When a thin (101̄0)-oriented layer of Na₃Sr₃Sb₂Bi (ca. 14 Å thick, in the ordered crystal's own setting, outermost Sr sites occupied by Ba) is calculated with HISS, the electron affinity is 1.66 eV.

We ran r2SCAN meta-GGA on the (11-20) surface of HgZn3S3Te (space group P3m1) (4.0 Å film) and found that its electron affinity is 3.47 eV.

When the (010) surface of Al3B2P4As (space group Cm) (3.6 Å film) is calculated with HSE06 hybrid DFT, the electron affinity is 3.67 eV.

We ran WC on a (010) slab of InHg₂CsSe₄ (space group I222) (12.6-Å-thick slab) and found that its electron affinity is 3.78 eV.

When a (100) slab of Sc₂KRbAs₂O (space group I4mm) (8.7-Å-thick slab) is calculated with DFT (PBEsol), the electron affinity is 1.95 eV.

We ran r2SCAN+rVV10 on a (001) slab of VSr₂N₃ (space group C2/c) (6.1-Å-thick slab) and found that its electron affinity is 1.91 eV.

When the (010) surface of LiTlZnSe2 (space group C2/m) (8.3 Å film) is calculated with HSE12+SOC, the electron affinity is 2.82 eV.

When a (001) slab of CrAsTe (space group P2₁3) (6.3-Å-thick slab) is calculated with HSE06 hybrid DFT (remark: doubtful: the k-points may have missed a band edge, or a crossing of bands), the electron affinity is 4.44 eV.

We ran HSE06+D3 on a 2D form of CaHI (space group P4/nmm) (3L) (remark: doubtful: the cell may not be fully relaxed) and found that its electron affinity is 2.54 eV.

When a (101̄0) slab of Al₂GaScO₆ (space group P3̄m1) (5.4-Å-thick slab) is calculated with vdW-DF2, the electron affinity is 4.52 eV.

When a 2D form of ZnYPS (space group R3̄m) (layer count 1) is calculated with r2SCAN+D3(BJ)-ATM, the electron affinity is 5.01 eV.

We ran DFT (PBEsol) on a (001) slab of cubic RuSe₂ (9.0-Å-thick slab) and found that its electron affinity is 4.38 eV.